First-principles data

Q: What does GGA-PBEsol give for Cs5CuO2Te [P4/mmm]?
A: The bulk modulus is 20 GPa.

Task: estimate the PET-OMat-S (machine-learned potential) result for NiAs-type PtBi [P63/mmc].
Answer: bulk modulus 107 GPa

Task: estimate the r²SCAN result for hexagonal KYO<sub>2</sub> [P6<sub>3</sub>/mmc, No. 194] (at 10 GPa).
Answer: bulk modulus 132 GPa

Task: estimate the MACE-MPA-0 (machine-learned potential) result for tetragonal Gd<sub>2</sub>Au<sub>2</sub>In [P4/mbm, No. 127].
Answer: bulk modulus 79 GPa

Q: What does PET-OMat-S (machine-learned potential) give for rhombohedral Fe<sub>2</sub>IrB<sub>3</sub> [R32, No. 155]?
A: The bulk modulus is 284 GPa.

Task: estimate the r²SCAN result for tetragonal Nb<sub>5</sub>Se<sub>4</sub> [I4/m, No. 87] (at the lattice parameters of Hf<sub>5</sub>Se<sub>4</sub>).
Answer: bulk modulus 47 GPa

Q: What does rVV10 give for orthorhombic CdPI [Cmcm, No. 63]?
A: The bulk modulus is 26 GPa.

Q: What does MACE-MPA-0 (machine-learned potential) give for tetragonal SrInAlSe<sub>4</sub> [P4/nbm, No. 125]?
A: The bulk modulus is 28 GPa.

Q: What does GGA-PBEsol give for cubic ScAgCuAl [F-43m, No. 216]?
A: The bulk modulus is 112 GPa.

Q: What does PET-OMat-S (machine-learned potential) give for Zr4CoNi [I422]?
A: The bulk modulus is 106 GPa.

Q: What does MACE-MPA-0 (machine-learned potential) give for tetragonal TaRu<sub>2</sub>Al<sub>5</sub> [I4/mmm, No. 139]?
A: The bulk modulus is 154 GPa.

Q: What does r²SCAN give for orthorhombic Ba<sub>4</sub>SrPbN<sub>2</sub>Bi<sub>2</sub> [Cmmm, No. 65]?
A: The bulk modulus is 43 GPa.

Q: What does PET-OMat-S (machine-learned potential) give for rhombohedral Sr<sub>2</sub>BiI [R-3m, No. 166]?
A: The bulk modulus is 19 GPa.

Q: What does PET-MAD-S 1.6 (machine-learned potential) give for hexagonal ordered Mg<sub>0.5</sub>Zn<sub>0.5</sub>Se [P-6m2, No. 187]?
A: The bulk modulus is 56 GPa.

Q: What does r²SCAN+D3(BJ) give for triclinic C<sub>32</sub>H<sub>26</sub>N<sub>2</sub>O<sub>4</sub> [P-1, No. 2] (remark: doubtful: the cell isn't fully relaxed)?
A: The bulk modulus is 14 GPa.

Q: What does MACE-MPA-0 (machine-learned potential) give for hexagonal MgY<sub>2</sub>SnO<sub>6</sub> [P-6m2, No. 187]?
A: The bulk modulus is 141 GPa.